α-cristobalite SiO2(101) with a single-silanol density of 4.9 nm⁻², band of the O-H stretch of OH bonded to Hf (one mode per cell) at the reacting site after the step Hf-O-H* + TiCl4 → Hf-O-TiCl3* + HCl (earlier: HfCl4 binds at O-H and loses Cl as HCl, then H2O replaces the grafted group's Cl with OH, releasing HCl (three times)), 1.6 nm² cell by rev-vdW-DF2 (remark: such values missed their lab check in r2SCAN+rVV10; the product may have lower forms) → harmonic wavenumber 3735 cm^-1
otherwise clean Si(111)-2×2 with adatoms, band of the Si-H stretch of SiH bonded to four Si (one mode per cell) at the reacting site before the step H* + H* → H2(g) (at an adatom and the nearest rest atom (Si-H and Ge-H)), 1.5 nm² cell by r2SCAN+rVV10 → harmonic wavenumber 2121 cm^-1, 0→1 transition wavenumber (Morse oscillator estimate) 2038 cm^-1, harmonic frequency of the deuterated isotopologue (D replacing H) 1527 cm^-1
β-Si3N4(0001) with 6.0 NH2/nm² and 6.0 NH/nm², band of the antisymmetric N-H stretch of weakly hydrogen-bonded NH2 bonded to Si (one mode per cell) at the reacting site after the step Ru(chd)(CO)3 → Ru(chd)(CO)2* + CO (chd = 1,3-cyclohexadiene), 1.5 nm² cell by PBEsol (remark: such values missed their lab check in r2SCAN+rVV10; the product may have lower forms) → harmonic wavenumber 3511 cm^-1
2H-WS2 (P63/mmc), N on S's site next to Nb on W's site, 2H polytype, at the measured lattice, charge 0, Cs symmetry, local vibrational mode: the 2nd highest of 5 by RPBE → harmonic wavenumber 577 cm^-1